Simulation summary

Task: estimate the HISS result for SnZrCa2O6 (Pmm2, No. 25).
Answer: calculated direct gap E_g,dir 5.848 eV

Task: estimate the TM result for Zr3VSe8 (R-3m).
Answer: density of states within about 0.4 eV of the Fermi energy 0.360 states/eV per atom, spin polarization ratio near the Fermi energy 65.39 % and maximum local spin moment 1.326 μB

Task: estimate the r²SCAN result for Co2RuTa (P4/mmm, No. 123).
Answer: calculated E_g 0.00 eV

Task: estimate the HSE06 result for MoZn2O4 (C2/c, No. 15).
Answer: formation energy per atom -1.53 eV atom⁻¹